the gas-phase protolysis Ru(acac)2(CO)2 + HCOOH → Ru(HCOO)(acac)(CO)2 + Hacac (Hacac: acetylacetone (enol), acac: acetylacetonate) was studied in PW6B95-D3(BJ)//ωB97X-D3(BJ) (remark: the same calculation in ωB97M-V missed its lab check on transition metals' reaction enthalpies), where its enthalpy change from reactants to products at 298 K equals 32.8 kJ mol⁻¹.

Within r2SCAN-D4//ωB97X-D3(BJ), the gas-phase silylation Ti(CH3)2Cp2 + SiH4 → Ti(SiH3)(CH3)Cp2 + CH4 (remark: not checked against measurements) is found to have an enthalpy change from reactants to products at 298 K of -57.4 kJ mol⁻¹.

Within CCSD(T)//ωB97X-D3(BJ), the protonolysis reaction GeH4(g) + H2O2(g) → GeH3OOH(g) + H2(g) is found to have an enthalpy change from reactants to products at 298 K of -12.7 kJ mol⁻¹.

Within r2SCAN-D4//ωB97X-D3(BJ), the gas-phase reaction Ru(dmbd)(CO)2 + C6H5OH → RuH(OC6H5)(dmbd)(CO)2 (second reactant: a molecular model of a phenolic hydroxyl; surface modeled: an oxidised carbon mask, or a resist; dmbd: 2,3-dimethylbutadiene) (remark: not checked against measurements) is found to have an enthalpy change from reactants to products at 298 K of -37.8 kJ mol⁻¹.

Within r2SCAN-D4//ωB97X-D3(BJ), the protonolysis reaction MoOCl4(g) + CH3CH2OH(g) → MoO(CH3CH2O)Cl3(g) + HCl(g) (remark: the same calculation in ωB97M-V missed its lab check on transition metals' reaction enthalpies) is found to have an enthalpy change from reactants to products at 298 K of -40.0 kJ mol⁻¹.

Within PW6B95-D3(BJ)//ωB97X-D3(BJ), the gas-phase ligand-exchange reaction Ru(CH3)F4 + Al(CH3)3 → Ru(CH3)2F3 + Al(CH3)2F (remark: not checked against measurements) is found to have an enthalpy change from reactants to products at 298 K of -140.0 kJ mol⁻¹.

Within PBE0-D3(BJ)//ωB97X-D3(BJ), the gas-phase protolysis Ni(tmeda)Cl2 + (CH3)2NNH2 → Ni(CH3N(CH3)NH)(tmeda)Cl + HCl (tmeda: tetramethylethylenediamine) (remark: the same calculation in ωB97M-V missed its lab check on transition metals' reaction enthalpies; a ground state's spin is unsure) is found to have an enthalpy change from reactants to products at 298 K of 131.7 kJ mol⁻¹.

the gas-phase ligand exchange Pt(MeCp)(CH3)3 + SiH(CH3)3 → PtH(MeCp)(CH3)2 + Si(CH3)4 was studied in PW6B95-D3(BJ)//ωB97X-D3(BJ) (remark: not checked against measurements), where its enthalpy change from reactants to products at 298 K equals -57.0 kJ mol⁻¹.

the gas-phase silylation Ru(Me-amd)2(CO)2 + SiH2Cl2 → Ru(Me-amd)(SiHCl2)(CO)2 + HMe-amd (HMe-amd: N,N'-dimethylacetamidine, Me-amd: N,N'-dimethylacetamidinate) was studied in r2SCAN-D4//ωB97X-D3(BJ) (ωB97X-V for some structures) (remark: not checked against measurements), where its enthalpy change from reactants to products at 298 K equals -26.5 kJ mol⁻¹.

the protonolysis reaction RuOF4(g) + HBr(g) → RuOBrF3(g) + HF(g) was studied in ωB97M-V//ωB97X-D3(BJ) (remark: this method missed its lab check on transition metals' reaction enthalpies), where its enthalpy change from reactants to products at 298 K equals -52.8 kJ mol⁻¹, its Gibbs free energy change for the reaction at 100 °C and 1 bar equals -55.8 kJ mol⁻¹, its Gibbs free energy change for the reaction at 200 °C and 1 bar equals -56.6 kJ mol⁻¹, its Gibbs free energy change for the reaction at 300 °C and 1 bar equals -57.5 kJ mol⁻¹ and its Gibbs free energy change for the reaction at 400 °C and 1 bar equals -58.3 kJ mol⁻¹.

Within ωB97M-V//ωB97X-D3(BJ), the gas-phase ligand-exchange reaction PtHF5 + BH3 → PtH2F4 + BH2F (remark: not checked against measurements; a species has a lower, rearranged form; strong spin-orbit coupling is left out) is found to have an enthalpy change from reactants to products at 298 K of -640.9 kJ mol⁻¹, a Gibbs free energy change for the reaction at 100 °C and 1 bar of -646.3 kJ mol⁻¹, a Gibbs free energy change for the reaction at 200 °C and 1 bar of -647.6 kJ mol⁻¹, a Gibbs free energy change for the reaction at 300 °C and 1 bar of -648.7 kJ mol⁻¹ and a Gibbs free energy change for the reaction at 400 °C and 1 bar of -649.8 kJ mol⁻¹.

Within ωB97M-V//ωB97X-D3(BJ), the gas-phase protolysis SiCl2(OH)2 + H2O → SiCl(OH)3 + HCl is found to have an enthalpy change from reactants to products at 298 K of -20.3 kJ mol⁻¹, a Gibbs free energy change for the reaction at 100 °C and 1 bar of -17.1 kJ mol⁻¹, a Gibbs free energy change for the reaction at 200 °C and 1 bar of -16.3 kJ mol⁻¹, a Gibbs free energy change for the reaction at 300 °C and 1 bar of -15.7 kJ mol⁻¹ and a Gibbs free energy change for the reaction at 400 °C and 1 bar of -15.1 kJ mol⁻¹.

Within ωB97M-V//ωB97X-D3(BJ), the gas-phase reaction Ru(C2H5)Cp(CO)2 + Si(OH)(OSiH3)3 → Ru(C2H5)(OH)(CO)2 + Si(OSiH3)3(cyclo[CHCHCHCHCH]) (second reactant: a molecular model of a lone silanol; surface modeled: silica) (remark: not checked against measurements) is found to have an enthalpy change from reactants to products at 298 K of 273.5 kJ mol⁻¹, a Gibbs free energy change for the reaction at 100 °C and 1 bar of 274.7 kJ mol⁻¹, a Gibbs free energy change for the reaction at 200 °C and 1 bar of 274.3 kJ mol⁻¹, a Gibbs free energy change for the reaction at 300 °C and 1 bar of 273.8 kJ mol⁻¹ and a Gibbs free energy change for the reaction at 400 °C and 1 bar of 273.1 kJ mol⁻¹.

the protonolysis reaction RuCl4 + (CH3)3CNH2 → Ru((CH3)3CNH)Cl3 + HCl in the gas phase was studied in r2SCAN-D4//ωB97X-D3(BJ) (remark: the same calculation in ωB97M-V missed its lab check on transition metals' reaction enthalpies; a ground state's spin is unsure), where its enthalpy change from reactants to products at 298 K equals -38.8 kJ mol⁻¹.

the gas-phase abstraction Co(tmeda)Cl2 + Cl → Co(CH3N(CH2)CH2CH2N(CH3)CH3)Cl2 + HCl (tmeda: tetramethylethylenediamine) was studied in PW6B95-D3(BJ)//ωB97X-D3(BJ) (remark: the same calculation in ωB97M-V missed its lab check on transition metals' reaction enthalpies; spin-contaminated), where its enthalpy change from reactants to products at 298 K equals -79.8 kJ mol⁻¹.

the vapor-phase conversion of WBr5 to W(N(CH3)2)Br4 by ligand exchange with SiH3N(CH3)2 (byproduct SiH3Br) was studied in r2SCAN-D4//ωB97X-D3(BJ) (remark: not checked against measurements; strong spin-orbit coupling is left out), where its enthalpy change from reactants to products at 298 K equals -66.5 kJ mol⁻¹.

Within CCSD(T)//ωB97X-D3(BJ), the gas-phase ligand-exchange reaction Ga(CH3)3 + SiF4 → Ga(CH3)2F + SiF3CH3 (remark: not checked against measurements) is found to have an enthalpy change from reactants to products at 298 K of 10.1 kJ mol⁻¹.

the gas-phase oxidative addition NiCl2 + HBr → NiHBrCl2 was studied in r2SCAN-D4//ωB97X-D3(BJ) (remark: the same calculation in ωB97M-V missed its lab check on transition metals' reaction enthalpies; spin-contaminated; a species has a lower, rearranged form), where its enthalpy change from reactants to products at 298 K equals 129.3 kJ mol⁻¹.

Within ωB97M-V//ωB97X-D3(BJ), the gas-phase protolysis Pt(acac)2 + HN(CH3)2 → Pt(N(CH3)2)(acac) + Hacac (Hacac: acetylacetone (enol), acac: acetylacetonate) (remark: this method missed its lab check on transition metals' reaction enthalpies; a species has a lower, rearranged form) is found to have an enthalpy change from reactants to products at 298 K of 145.3 kJ mol⁻¹, a Gibbs free energy change for the reaction at 100 °C and 1 bar of 131.7 kJ mol⁻¹, a Gibbs free energy change for the reaction at 200 °C and 1 bar of 127.9 kJ mol⁻¹, a Gibbs free energy change for the reaction at 300 °C and 1 bar of 124.1 kJ mol⁻¹ and a Gibbs free energy change for the reaction at 400 °C and 1 bar of 120.3 kJ mol⁻¹.

Within r2SCAN-D4//ωB97X-D3(BJ), the gas-phase protolysis Nb((CH3)3CN)(N(CH3)2)3 + (CH3)3CNH2 → Nb((CH3)3CNH)((CH3)3CN)(N(CH3)2)2 + HN(CH3)2 (remark: the same calculation in ωB97M-V missed its lab check on transition metals' reaction enthalpies) is found to have an enthalpy change from reactants to products at 298 K of 1.5 kJ mol⁻¹.

the gas-phase metathesis of Ni(CH2CHCH2)2 with SiH3N(CH3)2 yielding Ni(CH2CHCH2)(N(CH3)2) and SiH3CH2CHCH2 was studied in r2SCAN-D4//ωB97X-D3(BJ) (ωB97X-V for some structures) (remark: not checked against measurements), where its enthalpy change from reactants to products at 298 K equals 105.7 kJ mol⁻¹.

Within r2SCAN-D4//ωB97X-D3(BJ), the gas-phase oxidative addition IrH(CO)3 + CH3CH2I → IrH(C2H5)I(CO)3 (remark: the same calculation in ωB97M-V missed its lab check on transition metals' reaction enthalpies) is found to have an enthalpy change from reactants to products at 298 K of -109.4 kJ mol⁻¹.

the protonolysis reaction SiBr3OH(g) + H2O(g) → SiBr2(OH)2(g) + HBr(g) was studied in ωB97M-V//ωB97X-D3(BJ), where its enthalpy change from reactants to products at 298 K equals -29.4 kJ mol⁻¹, its Gibbs free energy change for the reaction at 100 °C and 1 bar equals -29.1 kJ mol⁻¹, its Gibbs free energy change for the reaction at 200 °C and 1 bar equals -29.2 kJ mol⁻¹, its Gibbs free energy change for the reaction at 300 °C and 1 bar equals -29.4 kJ mol⁻¹ and its Gibbs free energy change for the reaction at 400 °C and 1 bar equals -29.7 kJ mol⁻¹.

Within PW6B95-D3(BJ)//ωB97X-D3(BJ), the gas-phase silylation Ti(N(CH3)2)2Cl2 + Si2H6 → Ti(N(CH3)2)(SiH3)Cl2 + SiH3N(CH3)2 (remark: not checked against measurements) is found to have an enthalpy change from reactants to products at 298 K of 66.2 kJ mol⁻¹.

Within PBE0-D3(BJ)//ωB97X-D3(BJ), the gas-phase abstraction reaction of SiH2I2 with NH2 to give SiHI2 and NH3 is found to have an enthalpy change from reactants to products at 298 K of -90.6 kJ mol⁻¹.

the gas-phase ligand exchange Pt(CH2CHCH2)2 + GeH4 → PtH(CH2CHCH2) + GeH3CH2CHCH2 was studied in PBE0-D3(BJ)//ωB97X-D3(BJ) (remark: not checked against measurements), where its enthalpy change from reactants to products at 298 K equals 121.6 kJ mol⁻¹.

Within PBE0-D3(BJ)//ωB97X-D3(BJ), the gas-phase insertion Al(CH3)2Cl + GeH2 → Al(GeH2Cl)(CH3)2 (remark: the bond is only partly broken in the product) is found to have an enthalpy change from reactants to products at 298 K of -124.6 kJ mol⁻¹.

the gas-phase insertion pathway from IrCl(CO)3 + SiF2 to Ir(SiClF2)(CO)3 was studied in PBE0-D3(BJ)//ωB97X-D3(BJ) (remark: the same calculation in ωB97M-V missed its lab check on transition metals' reaction enthalpies), where its enthalpy change from reactants to products at 298 K equals -226.2 kJ mol⁻¹.

the oxidative addition of H2O to Ir(hfac)(CO) in the gas phase, giving IrH(hfac)(OH)(CO) (hfac: hexafluoroacetylacetonate) was studied in ωB97M-V//ωB97X-D3(BJ) (remark: this method missed its lab check on transition metals' reaction enthalpies), where its enthalpy change from reactants to products at 298 K equals -118.8 kJ mol⁻¹, its Gibbs free energy change for the reaction at 100 °C and 1 bar equals -62.4 kJ mol⁻¹, its Gibbs free energy change for the reaction at 200 °C and 1 bar equals -47.2 kJ mol⁻¹, its Gibbs free energy change for the reaction at 300 °C and 1 bar equals -32.1 kJ mol⁻¹ and its Gibbs free energy change for the reaction at 400 °C and 1 bar equals -17.2 kJ mol⁻¹.

Within CCSD(T)//ωB97X-D3(BJ), the gas-phase protolysis BCl(NH2)2 + NH3 → B(NH2)3 + HCl is found to have an enthalpy change from reactants to products at 298 K of 15.7 kJ mol⁻¹.

Within PBE0-D3(BJ)//ωB97X-D3(BJ), the gas-phase oxidative addition NbCp(CO)3 + CH4 → NbH(CH3)Cp(CO)3 (remark: the same calculation in ωB97M-V missed its lab check on transition metals' reaction enthalpies) is found to have an enthalpy change from reactants to products at 298 K of 6.2 kJ mol⁻¹.

Within r2SCAN-D4//ωB97X-D3(BJ), the gas-phase ligand exchange Cu(dmap)2 + SiH2Cl2 → CuH(dmap) + SiHCl2OCH(CH2N(CH3)2)(CH3) (dmap: 1-dimethylamino-2-propoxide) (remark: not checked against measurements) is found to have an enthalpy change from reactants to products at 298 K of 21.0 kJ mol⁻¹.